Simulation summary

MgRh3(SO4)6 (space group R3) by r2SCAN meta-GGA => bulk over shear modulus 1.64, longitudinal sound speed 5.71 km/s, transverse sound speed 3.31 km/s, mean sound speed 3.68 km/s, Debye temperature 472 K, minimum lattice thermal conductivity 1.3 W/(m K)
Pu2SeF4 (space group R-3m, rhombohedral) by r2SCAN meta-GGA => magnetic moment 1.43 μB/atom